DFT results

| formula | symmetry | functional | result |
|---|---|---|---|
| Ta6NbGa | Pm-3 | r2SCAN | plasma frequency 3.24 eV; rms Fermi velocity 3.26 ×10⁵ m/s; resistivity times mean free path 16.4 ×10⁻¹⁶ Ω m² |
| Ca2Sn2Bi3 | C2/m | r2SCAN+rVV10 | unscreened plasma energy of free electrons 2.41 eV; least unscreened plasma energy over polarisations 1.16 eV; lowest plasmon 12.83 eV; sunlight absorbed by an opaque piece 47 %; daylight through a 10 nm film 19 %; width of hyperbolic range 0.04 eV |